First-principles data

| formula | symmetry | case | theory | result |
|---|---|---|---|---|
| Ruddlesden-Popper Sr3Mn2O7 | - | at 300 K | r2SCAN+U | median speed (heat carriers along the worst direction) 3.1 km/s; median lifetime (heat carriers along the worst direction) 22 ps |
| cobalt chromium sulfide (CoCrS2) | P-4m2 | at 600 K | r2SCAN+rVV10 | median speed (heat carriers along the best direction) 3.0 km/s; median lifetime (heat carriers along the best direction) 15 ps |
| palladium diselenide | P21/c | at 300 K | r2SCAN+rVV10 | median speed (heat carriers along the worst direction) 1.1 km/s; median lifetime (heat carriers along the worst direction) 42 ps |
| Al2Se2S | C2/m | at 300 K | r2SCAN+rVV10 | median speed (heat carriers along the best direction) 2.3 km/s; median lifetime (heat carriers along the best direction) 9.2 ps |
| manganese zirconium telluride (MnZrTe3) | P21/m | at 300 K | r2SCAN+rVV10 | median speed (heat carriers along the best direction) 1.3 km/s; median lifetime (heat carriers along the best direction) 7.4 ps |
| Mg2P2Se6 | R-3 | at 300 K | r2SCAN+rVV10 | median speed (heat carriers along the best direction) 2.1 km/s; median lifetime (heat carriers along the best direction) 17 ps |
| CaMg3Si4O12 | C2 | at 600 K | DFT (r2SCAN) | median speed (heat carriers along the best direction) 2.9 km/s; median lifetime (heat carriers along the best direction) 1.3 ps |
| barium samarium oxide (BaSm2O4) | Pnma | at 300 K | DFT (r2SCAN) | median speed (heat carriers along the best direction) 1.9 km/s; median lifetime (heat carriers along the best direction) 5.3 ps |
| cesium gadolinium zinc selenide (CsGdZnSe3) | Cmcm | at 300 K | r2SCAN+rVV10 | median speed (heat carriers along the worst direction) 0.91 km/s; median lifetime (heat carriers along the worst direction) 15 ps |
| γ-P3N5 | Imm2 | at 600 K | DFT (r2SCAN) | median speed (heat carriers along the best direction) 6.2 km/s; median lifetime (heat carriers along the best direction) 3.0 ps |
| palladium chromium oxide (PdCrO4) | Cmmm | at 300 K | DFT (r2SCAN) | median speed (heat carriers along the worst direction) 3.2 km/s; median lifetime (heat carriers along the worst direction) 14 ps |
| potassium antimonide (KSb2) | C2/m | at 300 K | r2SCAN+rVV10 | median speed (heat carriers along the worst direction) 0.92 km/s; median lifetime (heat carriers along the worst direction) 8.0 ps |